Simulation summary

Q: What does r2SCAN+rVV10 give for a C atom (bonded to O and 2 C; one of 6 alike) of gaseous tris(acetylacetonato)aluminium (Al(acac)3) (free molecule)?
A: The bond distance R(C–O) is 1.27 angstrom, the shortest C–C bond is 1.40 angstrom and the longest C–C bond length is 1.50 angstrom.

Q: What does r2SCAN+rVV10 give for a C atom (bonded to O and 2 C) of intact adsorbed acetylacetone (enol) on ZrO2(-111) (monoclinic, clean surface) (θ = 0.75 nm⁻²) (remark: at best metastable, as a reacted form is lower)?
A: The bond distance R(C–O) is 1.32 angstrom, the shortest C–C bond is 1.35 angstrom, the longest C–C bond length is 1.50 angstrom and the Δz above the uppermost heavy atom of the adsorbate-free surface is 1.8 angstrom.

Task: estimate the r2SCAN+rVV10 result for a C atom (in a molecule with no bond to the surface; bonded to O and 2 C) of intact adsorbed acetone on amorphous SiO2 with a surface OH density of 4.1 nm⁻² (θ = 0.69 nm⁻²) (remark: one small patch, and a learned potential made the glass; the surface is metastable, as it has a lower form; at best metastable, as a reacted form is lower).
Answer: bond distance R(C–O) 1.23 angstrom, internuclear distance of the carbon-carbon bond 1.49 angstrom and Δz above the uppermost heavy atom of the adsorbate-free surface -0.4 angstrom

Q: What does r2SCAN+rVV10 give for a C atom (bonded to O and W, and to Ti of the surface) of intact adsorbed W(CO)6 on bare (001) surface of C54-TiSi2 (θ = 0.64 nm⁻²) (remark: the thin slab distorts; the surface is metastable, as it has a lower form; at best metastable, as a reacted form is lower)?
A: The bond distance R(C–O) is 1.18 angstrom, the bond distance R(C–W) is 1.99 angstrom, the adsorbate–substrate bond distance d(C–Ti) is 2.44 angstrom and the Δz above the uppermost heavy atom of the adsorbate-free surface is 2.4 angstrom.

Task: estimate the r2SCAN+rVV10 result for a C atom (bonded to O and W; one of 5 alike) of intact adsorbed W(CO)6 on clean (100) surface of MgO (θ = 0.71 nm⁻²).
Answer: bond distance R(C–O) 1.16 angstrom, bond distance R(C–W) 2.00 angstrom and Δz above the uppermost heavy atom of the adsorbate-free surface 2.7 angstrom

Q: What does r2SCAN+rVV10 give for a C atom (bonded to O and 2 C, and to Ru of the surface; one of 2 alike) of intact adsorbed acetylacetone (enol) on bare Ru(0001) slab (θ = 0.99 nm⁻²)?
A: The bond distance R(C–O) is 1.41 angstrom, the shortest C–C bond is 1.43 angstrom, the longest C–C bond length is 1.50 angstrom, the adsorbate–substrate bond distance d(C–Ru) is 2.26 angstrom and the Δz above the uppermost heavy atom of the adsorbate-free surface is 2.1 angstrom.

Task: estimate the PBEsol at r2SCAN's lattice result for the carbon–magnesium complex (C_{O}–Mg_{Hf}) in baddeleyite-type HfO2 (charge state -2, 3-fold coordinated O site, C1 symmetry).
Answer: d(C–O) at the defect 1.551 angstrom

Task: estimate the r2SCAN+rVV10 result for a C atom (in C5H8O2; bonded to O and 2 C) of reacted acetylacetone (enol) (inserted into a surface Ge-Si bond) on Si0.5Ge0.5(100) with OH and H coadsorbed at the Si and Ge sites, respectively, of every dimer, on alternate sides of the row (θ = 0.82 nm⁻²) (remark: one random arrangement of the alloy; other products may be lower).
Answer: bond distance R(C–O) 1.35 angstrom, shortest C–C bond 1.35 angstrom, longest C–C bond length 1.49 angstrom and Δz above the uppermost heavy atom of the adsorbate-free surface 1.8 angstrom

Q: What does r2SCAN+rVV10 give for a C atom (in C5O5W; bonded to O and W, and to 3 Rh of the surface) of the adsorbed product of the step W(CO)5* → W(CO)4* + CO* (earlier: W(CO)6 dissociates at its bond to CO) on bare Rh(111) slab (θ = 1.01 nm⁻²) (remark: the product may have lower forms)?
A: The bond distance R(C–O) is 1.24 angstrom, the bond distance R(C–W) is 2.71 angstrom, the shortest C(adsorbate)–Rh(surface) bond length is 2.03 angstrom, the d_max(C–Rh_surf) is 2.05 angstrom and the Δz above the uppermost heavy atom of the adsorbate-free surface is 1.4 angstrom.

Q: What does r2SCAN+rVV10 give for a C atom (bonded to O and Ru, and to 2 Ru and Al of the surface; one of 3 alike) of intact adsorbed tricarbonyl(2,3-dimethylbutadiene)ruthenium on clean (110) surface of RuAl (θ = 1.00 nm⁻²) (remark: at best metastable, as a reacted form is lower)?
A: The bond distance R(C–O) is 1.24 angstrom, the bond distance R(C–Ru) is 2.05 angstrom, the shortest C(adsorbate)–Ru(surface) bond length is 2.16 angstrom, the d_max(C–Ru_surf) is 2.21 angstrom, the adsorbate–substrate bond distance d(C–Al) is 2.23 angstrom and the Δz above the uppermost heavy atom of the adsorbate-free surface is 1.6 angstrom.

Q: What does r2SCAN+rVV10 give for a C atom (bonded to O and 2 C; one of 2 alike) of intact adsorbed acetylacetone (enol) on bare Cu(111) slab (θ = 1.14 nm⁻²)?
A: The bond distance R(C–O) is 1.27 angstrom, the shortest C–C bond is 1.42 angstrom, the longest C–C bond length is 1.49 angstrom and the Δz above the uppermost heavy atom of the adsorbate-free surface is 2.9 angstrom.

Q: What does r2SCAN+rVV10 give for a C atom (bonded to O and W, and to Co of the surface) of intact adsorbed W(CO)6 on clean CoSi2(111) surface with Si–Co–Si trilayer termination (θ = 0.91 nm⁻²) (remark: partly dissociated, with a bond stretched by over 18%; at best metastable, as a reacted form is lower)?
A: The bond distance R(C–O) is 1.28 angstrom, the bond distance R(C–W) is 2.16 angstrom, the adsorbate–substrate bond distance d(C–Co) is 1.81 angstrom and the Δz above the uppermost heavy atom of the adsorbate-free surface is 1.4 angstrom.

Q: What does r2SCAN+rVV10 give for a C atom (in C8H10O2Ru; bonded to O and Ru; one of 2 alike) of the adsorbed product of the step Ru(dmbd)(CO)3 → Ru(dmbd)(CO)2* + CO* (dmbd = 2,3-dimethylbutadiene) on bare Al(111) slab (θ = 0.91 nm⁻²) (remark: the product may have lower forms)?
A: The bond distance R(C–O) is 1.16 angstrom, the bond distance R(C–Ru) is 1.89 angstrom and the Δz above the uppermost heavy atom of the adsorbate-free surface is 2.7 angstrom.

Q: What does r2SCAN+rVV10 give for a C atom (in C5HF6O2; bonded to O and 2 C; one of 2 alike) of reacted hexafluoroacetylacetone (enol) (split into C5HF6O2 (on Al) and H (on O)) on clean α-Al2O3(0001) surface (θ = 0.73 nm⁻²) (remark: other products may be lower)?
A: The bond distance R(C–O) is 1.26 angstrom, the shortest C–C bond is 1.40 angstrom, the longest C–C bond length is 1.55 angstrom and the Δz above the uppermost heavy atom of the adsorbate-free surface is 2.7 angstrom.

Task: estimate the r2SCAN+rVV10 result for a C atom (bonded to O and 2 C; one of 2 alike) of intact adsorbed acetylacetone (enol) on Mo(110), with half a layer of O in threefold hollows (2×1) (coverage 0.89 per nm²) (remark: at best metastable, as a reacted form is lower).
Answer: bond distance R(C–O) 1.30 angstrom, shortest C–C bond 1.39 angstrom, longest C–C bond length 1.49 angstrom and Δz above the uppermost heavy atom of the adsorbate-free surface 2.8 angstrom

Task: estimate the r2SCAN+rVV10 result for a C atom (in C5H7O2; bonded to O and 2 C; one of 2 alike) of reacted acetylacetone (enol) (split into C5H7O2 (on Ga) and H (on N)) on clean (10-10) surface of GaN (θ = 1.01 nm⁻²) (remark: other products may be lower).
Answer: bond distance R(C–O) 1.29 angstrom, shortest C–C bond 1.39 angstrom, longest C–C bond length 1.49 angstrom and Δz above the uppermost heavy atom of the adsorbate-free surface 2.5 angstrom

Q: What does r2SCAN+rVV10 give for a C atom (in CO; bonded to O, and to 3 Ir of the surface) of reacted Mo(CO)6 (split into C5MoO5 (on Ir and O) and CO (on Ir)) on O-covered Ir(111) (0.25 ML, fcc sites, 2×2) (θ = 0.98 nm⁻²) (remark: other products may be lower)?
A: The bond distance R(C–O) is 1.18 angstrom, the shortest C(adsorbate)–Ir(surface) bond length is 2.07 angstrom, the d_max(C–Ir_surf) is 2.21 angstrom and the Δz above the uppermost heavy atom of the adsorbate-free surface is 0.3 angstrom.

Q: What does r2SCAN+rVV10 give for a C atom (in C3H5O; bonded to O and C, and to Si and Ni of the surface) of reacted EtCOOH (split into C3H5O (on Ni and Si) and OH (on Si)) on clean NiSi(010) surface (indexed in Pnma with b as the shortest axis) (θ = 0.89 nm⁻²) (remark: the thin slab distorts; the surface is metastable, as it has a lower form; other products may be lower)?
A: The bond distance R(C–O) is 1.39 angstrom, the internuclear distance of the carbon-carbon bond is 1.50 angstrom, the adsorbate–substrate bond distance d(C–Si) is 1.86 angstrom, the adsorbate–substrate bond distance d(C–Ni) is 2.15 angstrom and the Δz above the uppermost heavy atom of the adsorbate-free surface is 1.4 angstrom.

Task: estimate the r2SCAN+rVV10 result for a C atom (in CO; bonded to O, and to 3 W of the surface) of the adsorbed product of the step Ru(dmbd)(CO)3 → Ru(dmbd)(CO)2* + CO* (dmbd = 2,3-dimethylbutadiene) on bare W(110) slab (θ = 0.88 nm⁻²) (remark: the product may have lower forms).
Answer: bond distance R(C–O) 1.25 angstrom, shortest C(adsorbate)–W(surface) bond length 1.97 angstrom, d_max(C–W_surf) 2.50 angstrom and Δz above the uppermost heavy atom of the adsorbate-free surface 1.4 angstrom

Task: estimate the r2SCAN+rVV10 result for a C atom (in CO; bonded to O, and to Ge of the surface) of reacted Mo(CO)6 (split into C5MoO5 (on Ge) and CO (on Ge)) on bare Ge(100), with buckled dimers (p(2×2)) (coverage 0.78 per nm²) (remark: other products may be lower).
Answer: bond distance R(C–O) 1.14 angstrom, adsorbate–substrate bond distance d(C–Ge) 1.97 angstrom and Δz above the uppermost heavy atom of the adsorbate-free surface 1.1 angstrom

Task: estimate the HSE06 at r2SCAN's lattice result for the carbon–tungsten complex (C_{O}–W_{In}) in c-In2O3 (C1-symmetric defect with net charge +3).
Answer: d(C–O) at the defect 1.489 angstrom

Task: estimate the r2SCAN+rVV10 result for a C atom (bonded to O and 3 C; one of 2 alike) of gaseous bis(1-dimethylamino-2-methyl-2-propoxo)nickel (Ni(dmamp)2) (free molecule).
Answer: bond distance R(C–O) 1.40 angstrom, shortest C–C bond 1.53 angstrom and longest C–C bond length 1.54 angstrom

Q: What does r2SCAN+rVV10 give for a C atom (bonded to O and N; one of 4 alike) of gaseous tetrakis(isocyanato)silane (Si(NCO)4) (free molecule)?
A: The bond distance R(C–O) is 1.16 angstrom and the bond distance R(C–N) is 1.20 angstrom.

Q: What does r2SCAN+rVV10 give for a C atom (bonded to O and Cr; one of 5 alike) of intact adsorbed Cr(CO)6 on bare (100)-oriented silicon surface with asymmetric dimers in a primitive (2×2) pattern (θ = 0.85 nm⁻²)?
A: The bond distance R(C–O) is 1.15 angstrom, the bond distance R(C–Cr) is 1.89 angstrom and the Δz above the uppermost heavy atom of the adsorbate-free surface is 2.1 angstrom.